clean (010)-oriented NiSi surface (Pnma convention, b shorter than a and c), surface Ni atom (bonded to 5 Si, and to Si of the adsorbate; 1.4 Å below the adsorbate-free surface's top heavy atom) beside reacted SiH2 (split into SiH (on Ni and Si) and H (on Ni)), 0.89 nm⁻² coverage / PBEsol ΔSCF on r2SCAN+rVV10 geometries (remark: its lab check passed, but had no case like this; the thin slab distorts; the surface is metastable, as it has a lower form; other products may be lower) / EB(Ni 2p3/2) − EB(substrate Ni 2p3/2): -0.27 eV